Simulation summary

We ran optB88-vdW on a neutral Si-on-Ge antisite (Si_{Ge}) (site 3 of 4) in monoclinic SiGe (Pm, #6) (Ge-rich case, periodic cell with 32 atoms) (remark: doubtful: it includes the strain energy of another functional's geometry) and found that its defect formation enthalpy ΔHf is -0.16 eV. We ran DFT-PBE on a two-dimensional (2D) nanosheet of rhombohedral BiSbSe₃ (R3m, #160) (1 ML) and found that its conduction band minimum below the vacuum level is 4.90 eV. We ran DFT (LDA) on the (010) surface plane of monoclinic ZrTiSi₂ (P2₁/m, #11) (7.4-Å-thick slab) and found that its average DOS within approximately ±0.2 eV of the Fermi level is 0.579 states/eV per atom. We ran PET-OMat-S (machine-learned potential) on ScGaInN3 (Pm) and found that its highest zone-center phonon frequency of the computed cell is 635.3 1/cm. When cubic perovskite BaTiO₃ is calculated with DFT (LDA), the average ε∞ is 6.803, the n_avg (long-wavelength limit, mean over directions) is 2.608 and the ne − no is 0.000. In the lab, it shows a refractive index of 2.4 (cubic perovskite, single crystal). In the lab, BaTiO3 (P4mm) shows an electronic permittivity of 5.76 (approximate, square of visible refractive index 2.4) and a size of the birefringence of 0.056 (single crystal, at 546 nm, 298 K). When Fe substituting for Sn (Fe_{Sn}) in cubic BaSnO₃ (Fe doping level: 25%) is calculated with DFT-PBE, the M_tot per cell is 4 μ_B and the largest atomic spin magnetic moment is 3.367 μ_B. When monoclinic BiSb₃Se₂Te₄ (Cm, #8) is calculated with optB88-vdW, the calculated HOMO-LUMO energy gap ΔEHL is 0.123 eV. We ran DFT-r2SCAN on the (112̄0) surface plane of Ti₂AlN MAX phase (7.5-Å-thick slab) and found that its average DOS within approximately ±0.2 eV of the Fermi level is 0.602 states/eV per atom.